Relaxed structures from a DFT study of the etch step (*O)2Si(OH)2 + H2O(g) → (*O)Si(OH)3 + *OH (H2O breaking the Si-O back bond; once the site has reacted with 1 H2O) on amorphous SiO2 with 1.4 free OH per nm²

They can include metastable forms, forms that only their symmetry keeps from distorting, and reference structures, such as a clean host or a free molecule. Many lattices were held, and may come from another functional. Learned potentials proposed many of the starting structures, and made any amorphous part.

A slab (12 H, 60 O and 29 Si atoms), relaxed in r2SCAN+rVV10 with the first 34 atoms held:
101
Lattice="12.0481 0 0 -0.1842 12.0409 0 0 0 25" pbc="T T F"
H 6.495 8.504 6
H 1.397 2.37 6.221
H 5.891 4.253 6.189
H 11.44 11.547 6.235
O 0.269 11.591 6.618
O 0.771 2.226 6.933
O 8.161 3.645 7.092
H 10.633 4.226 7.212
Si 6.606 3.958 7.436
Si 6.571 8.685 7.449
Si 0.771 0.764 7.654
O 7.192 10.182 7.744
H 2.94 4.14 7.884
Si 9.444 3.98 8.027
O 5.941 2.668 8.148
O 7.549 7.546 8.092
O 5.076 8.57 8.086
O 2.237 0.405 8.21
O 6.488 5.182 8.481
O 9.145 0.083 8.704
O 11.695 0.874 8.784
O 9.067 5.368 8.81
O 3.884 10.753 8.875
O 9.703 2.679 8.951
Si 7.654 6.183 8.968
Si 7.948 10.878 9.001
Si 3.326 0.06 9.347
Si 10.2 1.178 9.301
Si 4.285 9.267 9.312
O 8.806 9.659 9.647
O 2.968 8.441 9.835
O 6.863 11.426 10.101
O 5.329 9.28 10.562
O 2.308 11.819 10.685
Si 3.044 4.291 9.374
O 4.469 1.14 9.642
Si 5.369 2.46 9.625
O 3.068 5.881 9.575
O 4.422 3.698 10.026
O 1.82 3.628 10.223
O 6.706 2.337 10.532
O 7.299 6.423 10.523
Si 2.841 7.053 10.64
O 10.391 1.076 10.882
O 1.395 6.865 11.343
Si 9.126 9.439 11.266
O 9.102 3.198 11.62
O 11.764 3.23 11.73
O 4.078 7.121 11.697
O 10.581 9.998 11.692
Si 7.07 11.534 11.7
Si 7.691 2.445 11.777
Si 1.332 3.361 11.756
O 8.957 7.91 11.769
Si 10.465 2.319 11.93
Si 5.011 8.438 11.947
Si 7.622 6.996 11.999
O 7.996 10.289 12.078
Si 1.992 0.296 12.152
O 8.166 0.851 12.173
O 1.968 1.938 12.25
O 6.417 7.945 12.531
O 0.313 11.792 12.473
O 5.763 11.821 12.601
O 1.679 4.666 12.701
Si 1.044 6.199 12.794
O 4.211 9.429 12.908
O 6.858 2.98 13.008
Si 11.27 10.701 13.001
O 7.745 5.799 13.067
O 11.514 6.043 13.135
O 2.85 11.739 13.241
O 10.372 1.636 13.365
O 1.639 7.306 13.849
O 0.065 9.56 13.804
Si 9.143 0.575 13.926
O 10.052 11.342 13.903
Si 3.598 10.485 13.955
Si 6.014 12.009 14.258
O 7.602 11.653 14.394
Si 7.124 2.622 14.58
Si 7.969 5.401 14.644
Si 10.819 6.011 14.626
Si 1.215 8.71 14.591
O 9.552 4.995 14.664
O 8.553 1.888 14.83
O 2.511 9.659 14.819
O 5.981 1.483 14.859
O 4.838 11.065 14.857
O 10.193 7.473 14.989
H 11.667 2.382 15.093
O 7.127 4.107 15.211
H 10.798 8.085 15.438
O 7.568 6.614 15.623
H 8.216 7.331 15.626
H 10.419 3 15.659
O 11.937 5.559 15.713
O 11.368 2.92 15.837
H 11.914 4.588 15.894
O 0.57 8.33 16.034
H 0.687 7.412 16.322

A slab (12 H, 60 O and 29 Si atoms), relaxed in r2SCAN+rVV10 with the first 34 atoms held:
101
Lattice="12.0481 0 0 -0.1842 12.0409 0 0 0 25" pbc="T T F"
H 6.495 8.504 6
H 1.397 2.37 6.221
H 5.891 4.253 6.189
H 11.44 11.547 6.235
O 0.269 11.591 6.618
O 0.771 2.226 6.933
O 8.161 3.645 7.092
H 10.633 4.226 7.212
Si 6.606 3.958 7.436
Si 6.571 8.685 7.449
Si 0.771 0.764 7.654
O 7.192 10.182 7.744
H 2.94 4.14 7.884
Si 9.444 3.98 8.027
O 5.941 2.668 8.148
O 7.549 7.546 8.092
O 5.076 8.57 8.086
O 2.237 0.405 8.21
O 6.488 5.182 8.481
O 9.145 0.083 8.704
O 11.695 0.874 8.784
O 9.067 5.368 8.81
O 3.884 10.753 8.875
O 9.703 2.679 8.951
Si 7.654 6.183 8.968
Si 7.948 10.878 9.001
Si 3.326 0.06 9.347
Si 10.2 1.178 9.301
Si 4.285 9.267 9.312
O 8.806 9.659 9.647
O 2.968 8.441 9.835
O 6.863 11.426 10.101
O 5.329 9.28 10.562
O 2.308 11.819 10.685
Si 2.959 4.303 9.365
O 4.473 1.149 9.648
Si 5.326 2.511 9.626
O 2.998 5.893 9.569
O 4.329 3.712 10
O 1.733 3.651 10.226
O 7.332 6.416 10.534
O 6.584 2.608 10.63
Si 2.839 7.063 10.646
O 10.47 1.096 10.876
Si 9.118 9.477 11.292
O 1.408 6.907 11.383
O 9.128 3.248 11.539
Si 7.715 2.484 11.744
O 4.089 7.123 11.689
Si 7.092 11.596 11.675
Si 1.327 3.367 11.784
O 8.969 7.939 11.789
O 10.543 10.067 11.811
O 8.137 0.913 11.866
Si 10.436 2.33 11.921
O 11.764 3.221 11.868
Si 5.034 8.432 11.943
Si 7.654 6.991 12.01
O 7.976 10.32 12.088
Si 2.029 0.309 12.162
O 2.011 1.95 12.236
O 6.432 7.922 12.534
O 0.355 11.809 12.532
O 5.808 11.882 12.627
O 1.719 4.68 12.706
Si 1.108 6.217 12.829
O 4.27 9.437 12.923
O 7.793 5.802 13.098
Si 11.336 10.712 13.091
O 7.15 2.901 13.168
O 11.583 6.094 13.19
O 2.91 11.754 13.237
O 10.219 1.643 13.352
O 0.153 9.538 13.814
O 1.738 7.301 13.892
Si 3.673 10.512 13.957
Si 9.318 0.566 14.21
O 10.244 11.374 14.16
Si 6.276 0.014 14.257
O 7.712 11.721 14.319
Si 1.314 8.714 14.616
Si 7.339 2.578 14.744
O 9.636 5.014 14.681
Si 8.047 5.399 14.672
Si 10.885 6.045 14.669
O 2.594 9.687 14.84
O 4.922 11.097 14.858
O 6.141 1.479 14.98
O 10.246 7.501 15.044
O 8.731 1.808 15.21
O 7.284 4.088 15.318
H 10.86 8.124 15.466
O 7.638 6.614 15.649
H 8.267 7.348 15.623
H 10.444 2.916 15.818
O -0.053 5.587 15.764
H 11.873 4.659 16.074
O 0.671 8.343 16.065
O 11.307 3.008 16.254
H 0.754 7.415 16.334
H 11.182 2.645 17.135

A slab (12 H, 60 O and 29 Si atoms), relaxed in r2SCAN+rVV10 with the first 34 atoms held:
101
Lattice="12.0481 0 0 -0.1842 12.0409 0 0 0 25" pbc="T T F"
H 6.495 8.504 6
H 1.397 2.37 6.221
H 5.891 4.253 6.189
H 11.44 11.547 6.235
O 0.269 11.591 6.618
O 0.771 2.226 6.933
O 8.161 3.645 7.092
H 10.633 4.226 7.212
Si 6.606 3.958 7.436
Si 6.571 8.685 7.449
Si 0.771 0.764 7.654
O 7.192 10.182 7.744
H 2.94 4.14 7.884
Si 9.444 3.98 8.027
O 5.941 2.668 8.148
O 7.549 7.546 8.092
O 5.076 8.57 8.086
O 2.237 0.405 8.21
O 6.488 5.182 8.481
O 9.145 0.083 8.704
O 11.695 0.874 8.784
O 9.067 5.368 8.81
O 3.884 10.753 8.875
O 9.703 2.679 8.951
Si 7.654 6.183 8.968
Si 7.948 10.878 9.001
Si 3.326 0.06 9.347
Si 10.2 1.178 9.301
Si 4.285 9.267 9.312
O 8.806 9.659 9.647
O 2.968 8.441 9.835
O 6.863 11.426 10.101
O 5.329 9.28 10.562
O 2.308 11.819 10.685
Si 3.048 4.291 9.374
O 4.469 1.139 9.641
Si 5.37 2.458 9.625
O 3.082 5.882 9.57
O 4.423 3.695 10.028
O 1.823 3.632 10.225
O 6.707 2.332 10.531
O 7.297 6.423 10.523
Si 2.846 7.051 10.636
O 10.393 1.074 10.882
O 1.397 6.855 11.328
Si 9.127 9.437 11.264
O 9.098 3.196 11.626
O 11.753 3.237 11.717
O 4.078 7.122 11.698
O 10.583 9.989 11.701
Si 7.071 11.534 11.7
Si 7.686 2.444 11.78
Si 1.322 3.364 11.754
O 8.955 7.909 11.766
Si 10.463 2.317 11.931
Si 5.01 8.44 11.948
Si 7.619 6.996 11.999
O 8 10.291 12.078
Si 2 0.293 12.155
O 8.166 0.85 12.174
O 1.943 1.933 12.246
O 6.418 7.95 12.532
O 0.344 11.743 12.507
O 5.766 11.817 12.604
O 1.666 4.665 12.704
Si 1.038 6.203 12.782
O 4.209 9.432 12.908
O 6.845 2.976 13.006
Si 11.267 10.684 13.019
O 7.736 5.8 13.069
O 11.5 6.052 13.095
O 2.886 11.772 13.233
O 10.378 1.631 13.364
O 1.62 7.314 13.834
Si 9.142 0.578 13.924
O -0.013 9.505 13.861
Si 3.599 10.498 13.947
O 10.047 11.339 13.906
Si 6.016 12.006 14.262
O 7.605 11.654 14.397
Si 7.119 2.623 14.58
Si 10.773 6.067 14.568
Si 1.213 8.695 14.632
O 9.537 5.021 14.685
Si 7.948 5.41 14.651
H 10.592 8.326 14.672
O 8.554 1.895 14.817
O 10.084 7.519 14.827
O 2.476 9.699 14.784
O 5.982 1.479 14.864
O 4.84 11.06 14.86
O 7.118 4.107 15.21
H 11.846 2.407 15.295
H 10.485 3.046 15.506
O 7.515 6.611 15.629
H 8.113 7.369 15.615
O 11.882 5.689 15.692
O 11.388 3.042 15.857
H 11.88 4.725 15.911
O 0.695 8.317 16.103
H 0.533 7.376 16.284

A slab (12 H, 60 O and 29 Si atoms), relaxed in r2SCAN+rVV10 with the first 34 atoms held:
101
Lattice="12.0481 0 0 -0.1842 12.0409 0 0 0 25" pbc="T T F"
H 6.495 8.504 6
H 1.397 2.37 6.221
H 5.891 4.253 6.189
H 11.44 11.547 6.235
O 0.269 11.591 6.618
O 0.771 2.226 6.933
O 8.161 3.645 7.092
H 10.633 4.226 7.212
Si 6.606 3.958 7.436
Si 6.571 8.685 7.449
Si 0.771 0.764 7.654
O 7.192 10.182 7.744
H 2.94 4.14 7.884
Si 9.444 3.98 8.027
O 5.941 2.668 8.148
O 7.549 7.546 8.092
O 5.076 8.57 8.086
O 2.237 0.405 8.21
O 6.488 5.182 8.481
O 9.145 0.083 8.704
O 11.695 0.874 8.784
O 9.067 5.368 8.81
O 3.884 10.753 8.875
O 9.703 2.679 8.951
Si 7.654 6.183 8.968
Si 7.948 10.878 9.001
Si 3.326 0.06 9.347
Si 10.2 1.178 9.301
Si 4.285 9.267 9.312
O 8.806 9.659 9.647
O 2.968 8.441 9.835
O 6.863 11.426 10.101
O 5.329 9.28 10.562
O 2.308 11.819 10.685
Si 3.05 4.29 9.376
O 4.47 1.136 9.631
Si 5.367 2.454 9.625
O 3.121 5.883 9.557
O 4.421 3.69 10.03
O 1.823 3.665 10.244
O 6.686 2.325 10.549
O 7.318 6.394 10.539
Si 2.888 7.046 10.626
O 10.345 1.045 10.882
O 1.447 6.887 11.313
Si 9.123 9.436 11.258
O 9.073 3.186 11.603
O 11.727 3.182 11.653
O 4.127 7.101 11.692
O 9.012 7.872 11.707
O 10.564 10.01 11.675
Si 7.052 11.518 11.703
Si 7.665 2.443 11.797
Si 1.282 3.35 11.754
Si 10.429 2.295 11.925
Si 5.032 8.446 11.944
Si 7.664 6.981 12.01
O 7.973 10.259 12.068
Si 1.967 0.287 12.154
O 8.123 0.841 12.2
O 1.947 1.934 12.24
H 10.834 6.798 12.269
O 6.446 7.939 12.512
O 0.284 11.79 12.465
O 5.735 11.773 12.597
O 1.523 4.671 12.716
O 11.35 6.115 12.722
Si 0.93 6.216 12.704
O 4.205 9.393 12.92
O 6.846 3.005 13.028
Si 11.238 10.703 13.002
O 7.801 5.833 13.149
O 2.807 11.693 13.242
O 10.32 1.644 13.364
H 5.024 6.109 13.545
O 0 9.529 13.767
Si 9.114 0.581 13.933
O 1.416 7.231 13.875
O 10.016 11.347 13.895
Si 3.54 10.432 13.964
Si 5.972 11.973 14.258
O 5.387 5.76 14.363
O 7.568 11.594 14.4
H 10.504 6.448 14.512
O 8.786 8.693 14.47
Si 7.099 2.611 14.602
Si 6.975 5.572 14.585
Si 1.093 8.668 14.628
H 8.329 9.538 14.582
O 5.95 1.454 14.83
O 8.501 1.844 14.85
O 2.445 9.571 14.785
O 4.787 11.029 14.854
O 7.118 4.077 15.267
O 10.301 6.778 15.402
O 7.622 6.599 15.642
Si 8.907 7.597 15.666
H 11.864 7.697 16.098
O 0.53 8.36 16.102
O 8.945 8.226 17.154
H 9.683 8.793 17.39

A slab (12 H, 60 O and 29 Si atoms), relaxed in r2SCAN+rVV10 with the first 34 atoms held:
101
Lattice="12.0481 0 0 -0.1842 12.0409 0 0 0 25" pbc="T T F"
H 6.495 8.504 6
H 1.397 2.37 6.221
H 5.891 4.253 6.189
H 11.44 11.547 6.235
O 0.269 11.591 6.618
O 0.771 2.226 6.933
O 8.161 3.645 7.092
H 10.633 4.226 7.212
Si 6.606 3.958 7.436
Si 6.571 8.685 7.449
Si 0.771 0.764 7.654
O 7.192 10.182 7.744
H 2.94 4.14 7.884
Si 9.444 3.98 8.027
O 5.941 2.668 8.148
O 7.549 7.546 8.092
O 5.076 8.57 8.086
O 2.237 0.405 8.21
O 6.488 5.182 8.481
O 9.145 0.083 8.704
O 11.695 0.874 8.784
O 9.067 5.368 8.81
O 3.884 10.753 8.875
O 9.703 2.679 8.951
Si 7.654 6.183 8.968
Si 7.948 10.878 9.001
Si 3.326 0.06 9.347
Si 10.2 1.178 9.301
Si 4.285 9.267 9.312
O 8.806 9.659 9.647
O 2.968 8.441 9.835
O 6.863 11.426 10.101
O 5.329 9.28 10.562
O 2.308 11.819 10.685
Si 3.038 4.286 9.375
O 4.472 1.136 9.635
Si 5.366 2.459 9.626
O 3.09 5.877 9.569
O 4.411 3.69 10.029
O 1.807 3.635 10.225
O 6.69 2.348 10.549
O 7.314 6.38 10.54
Si 2.871 7.049 10.635
O 10.379 1.064 10.882
O 1.44 6.883 11.342
Si 9.119 9.436 11.262
O 9.089 3.196 11.613
O 11.723 3.244 11.71
O 4.114 7.105 11.695
O 8.98 7.888 11.702
O 10.555 10.023 11.682
Si 7.056 11.529 11.701
Si 7.674 2.45 11.796
Si 1.304 3.346 11.753
Si 10.442 2.297 11.935
Si 5.028 8.444 11.942
Si 7.663 6.984 12.006
O 7.971 10.271 12.069
Si 1.965 0.273 12.155
O 8.134 0.853 12.185
O 1.933 1.921 12.236
H 10.966 5.37 12.378
O 6.427 7.916 12.52
O 0.286 11.778 12.473
O 5.74 11.795 12.595
O 1.612 4.66 12.694
Si 0.972 6.194 12.745
O 11.399 6.08 12.866
O 4.214 9.402 12.917
O 6.863 3.009 13.033
Si 11.236 10.693 13.012
O 7.819 5.833 13.146
O 2.813 11.697 13.242
O 10.331 1.647 13.372
H 5.028 6.138 13.549
O -0.002 9.527 13.786
Si 9.127 0.58 13.948
O 1.416 7.233 13.901
O 10.023 11.351 13.91
Si 3.546 10.436 13.964
O 5.385 5.689 14.319
Si 5.975 11.983 14.255
O 7.572 11.604 14.397
H 10.485 6.632 14.502
O 8.663 8.771 14.475
Si 7.112 2.614 14.607
Si 6.976 5.563 14.568
Si 1.096 8.677 14.648
H 8.267 9.643 14.607
O 5.959 1.462 14.835
O 2.457 9.572 14.783
O 8.514 1.846 14.859
O 4.795 11.037 14.852
O 7.136 4.079 15.273
O 10.245 6.904 15.404
O 7.584 6.611 15.631
Si 8.827 7.676 15.654
O 0.57 8.394 16.136
H 11.809 7.857 16.177
O 8.88 8.385 17.107
H 8.475 7.936 17.851

A slab (12 H, 60 O and 29 Si atoms), relaxed in r2SCAN+rVV10 with the first 34 atoms held:
101
Lattice="12.0481 0 0 -0.1842 12.0409 0 0 0 25" pbc="T T F"
H 6.495 8.504 6
H 1.397 2.37 6.221
H 5.891 4.253 6.189
H 11.44 11.547 6.235
O 0.269 11.591 6.618
O 0.771 2.226 6.933
O 8.161 3.645 7.092
H 10.633 4.226 7.212
Si 6.606 3.958 7.436
Si 6.571 8.685 7.449
Si 0.771 0.764 7.654
O 7.192 10.182 7.744
H 2.94 4.14 7.884
Si 9.444 3.98 8.027
O 5.941 2.668 8.148
O 7.549 7.546 8.092
O 5.076 8.57 8.086
O 2.237 0.405 8.21
O 6.488 5.182 8.481
O 9.145 0.083 8.704
O 11.695 0.874 8.784
O 9.067 5.368 8.81
O 3.884 10.753 8.875
O 9.703 2.679 8.951
Si 7.654 6.183 8.968
Si 7.948 10.878 9.001
Si 3.326 0.06 9.347
Si 10.2 1.178 9.301
Si 4.285 9.267 9.312
O 8.806 9.659 9.647
O 2.968 8.441 9.835
O 6.863 11.426 10.101
O 5.329 9.28 10.562
O 2.308 11.819 10.685
Si 3.046 4.291 9.377
O 4.469 1.137 9.632
Si 5.365 2.456 9.625
O 3.112 5.884 9.561
O 4.42 3.693 10.029
O 1.821 3.662 10.244
O 7.321 6.395 10.539
O 6.683 2.329 10.551
Si 2.881 7.048 10.63
O 10.348 1.045 10.882
O 1.441 6.891 11.32
Si 9.123 9.439 11.259
O 9.074 3.187 11.6
O 11.727 3.184 11.655
O 4.122 7.102 11.694
O 9.012 7.876 11.716
O 10.565 10.011 11.678
Si 7.053 11.521 11.703
Si 7.667 2.443 11.796
Si 1.282 3.352 11.756
Si 10.429 2.296 11.924
Si 5.031 8.445 11.943
Si 7.665 6.982 12.01
O 7.972 10.261 12.067
Si 1.969 0.287 12.154
O 8.124 0.843 12.198
O 1.945 1.934 12.241
H 10.831 6.803 12.308
O 6.441 7.931 12.513
O 0.29 11.784 12.472
O 5.736 11.776 12.597
O 1.525 4.673 12.717
O 11.35 6.115 12.749
Si 0.93 6.218 12.715
O 4.212 9.397 12.918
O 6.854 3.007 13.031
Si 11.241 10.699 13.007
O 7.81 5.834 13.149
O 2.815 11.699 13.24
O 10.32 1.647 13.364
H 5.011 6.107 13.524
O -0.005 9.519 13.771
Si 9.12 0.581 13.937
O 1.425 7.233 13.883
O 10.019 11.348 13.896
Si 3.544 10.436 13.961
O 5.372 5.696 14.314
Si 5.974 11.973 14.257
O 7.57 11.594 14.399
O 8.697 8.743 14.482
Si 7.104 2.608 14.604
Si 6.961 5.557 14.566
H 10.45 6.482 14.608
Si 1.097 8.67 14.636
H 8.295 9.616 14.598
O 5.953 1.453 14.831
O 2.451 9.574 14.778
O 8.505 1.84 14.857
O 4.792 11.029 14.855
O 7.122 4.074 15.271
O 10.235 6.866 15.472
O 7.569 6.603 15.632
Si 8.816 7.657 15.676
O 0.566 8.384 16.121
H 11.81 7.838 16.162
O 8.844 8.396 17.113
H 8.535 7.918 17.885

A slab (12 H, 60 O and 29 Si atoms), relaxed in r2SCAN+rVV10 with the first 34 atoms held:
101
Lattice="12.0481 0 0 -0.1842 12.0409 0 0 0 25" pbc="T T F"
H 6.495 8.504 6
H 1.397 2.37 6.221
H 5.891 4.253 6.189
H 11.44 11.547 6.236
O 0.269 11.59 6.618
O 0.771 2.226 6.933
O 8.161 3.645 7.092
H 10.634 4.226 7.212
Si 6.606 3.958 7.436
Si 6.571 8.685 7.449
Si 0.771 0.764 7.654
O 7.192 10.182 7.744
H 2.94 4.14 7.884
Si 9.444 3.98 8.027
O 5.941 2.668 8.148
O 7.549 7.546 8.092
O 5.076 8.57 8.086
O 2.237 0.405 8.21
O 6.488 5.182 8.481
O 9.145 0.083 8.704
O 11.695 0.874 8.784
O 9.067 5.368 8.81
O 3.884 10.753 8.875
O 9.703 2.679 8.951
Si 7.654 6.183 8.968
Si 7.948 10.878 9
Si 3.326 0.06 9.346
Si 10.2 1.178 9.301
Si 4.285 9.267 9.312
O 8.806 9.659 9.647
O 2.968 8.441 9.835
O 6.863 11.426 10.101
O 5.329 9.28 10.562
O 2.308 11.819 10.685
Si 3.046 4.288 9.375
O 4.468 1.137 9.633
Si 5.365 2.457 9.623
O 3.105 5.881 9.556
O 4.422 3.694 10.031
O 1.823 3.648 10.236
O 6.689 2.321 10.541
O 7.334 6.403 10.542
Si 2.888 7.045 10.629
O 10.337 1.047 10.884
O 1.465 6.902 11.34
Si 9.123 9.441 11.256
O 9.071 3.188 11.609
O 11.736 3.167 11.654
O 4.147 7.085 11.676
O 9.012 7.891 11.746
O 10.561 10.032 11.659
Si 7.047 11.518 11.701
Si 7.662 2.448 11.791
Si 1.289 3.349 11.752
Si 10.429 2.298 11.927
Si 5.035 8.437 11.94
Si 7.668 6.991 12.018
O 7.977 10.269 12.071
Si 1.968 0.29 12.152
O 8.113 0.846 12.208
O 1.96 1.935 12.243
O 6.452 7.953 12.51
O 0.281 11.803 12.469
H 10.782 6.792 12.56
O 5.727 11.766 12.592
O 1.542 4.669 12.704
O 11.353 6.019 12.65
Si 0.907 6.205 12.706
O 4.198 9.381 12.911
O 6.824 3.01 13.012
Si 11.227 10.72 12.989
O 7.778 5.838 13.157
O 2.802 11.686 13.241
O 10.312 1.649 13.368
H 4.974 5.941 13.444
O -0.034 9.537 13.762
Si 9.097 0.592 13.921
O 1.353 7.23 13.891
O 9.99 11.348 13.88
Si 3.526 10.415 13.954
O 5.343 5.812 14.322
Si 5.957 11.966 14.25
O 7.554 11.6 14.403
H 8.346 9.683 14.524
Si 7.069 2.613 14.585
Si 6.925 5.575 14.563
Si 1.053 8.675 14.628
O 8.576 8.742 14.574
O 5.925 1.45 14.816
O 8.476 1.857 14.836
O 2.431 9.55 14.767
O 4.779 11.011 14.849
O 7.067 4.08 15.251
O 7.507 6.582 15.677
Si 8.351 7.941 15.959
O 0.502 8.437 16.116
H 11.618 8.173 16.218
O 9.853 7.562 16.502
H 6.644 8.802 17.13
O 7.604 8.806 17.113
H 9.89 6.996 17.278
